Simulation summary

Calculations on an adsorbed Pt monomer at a type-B step (triangular microfacet) on Mg(0001) with r2SCAN+rVV10 (remark: this method missed its lab check on metal adatoms; the adatom is metastable, as it's lower once it enters or rearranges the surface) yield an adsorption energy at the step's foot, from the free atom (negative if bound) of -6.856 eV.